According to TM, the (010) surface of B4NP2As in Cm (4.6 Å film) has an electron affinity (EA) of 5.63 eV. At the PBEsol level, the (010) monoclinic RbInP surface in C2/m, no. 12 (10.4-Å-thick slab) shows an electron affinity (EA) of 2.33 eV. At the r²SCAN level, the (100) surface of Sr2ScO3Cl in P4/nmm (10.2 Å film) shows an electron affinity (EA) of 1.29 eV. At the r²SCAN level, the (001) orthorhombic RbAu2AsS4 surface in I222, no. 23 (8.6-Å-thick slab) shows an electron affinity (EA) of 3.82 eV. According to TASK, the (11-20) surface of RbTlI2 in R3m (7.4 Å film) has an electron affinity (EA) of 0.82 eV. According to r²SCAN, the (100) tetragonal PoGa2Se4 surface in I4/m, no. 87 (11.3-Å-thick slab) has an electron affinity (EA) of 4.63 eV. According to WC, a nanosheet of Zr3S5Te has an electron affinity (EA) of 5.14 eV. According to r²SCAN, the (001) monoclinic SrLa2SnO6 surface in P2_1/c, no. 14 (9.0-Å-thick slab) has an electron affinity (EA) of 2.75 eV.